At the rev-vdW-DF2 level, IrO(Me-amd) adsorbed on Ir(111) (Me-amd: N,N'-dimethylacetamidinate) shows a shortest bond from adsorbate Ir to surface Ir of 2.48 Å, a nearest surface Ir distance from adsorbate N of 2.07 Å, an Ir–N bond distance in the adsorbate of 2.06 Å, a longest carbon-nitrogen bond length in the adsorbate of 1.49 Å, a d(C–C) in the adsorbate of 1.51 Å and an Ir–O bond distance in the adsorbate of 1.73 Å.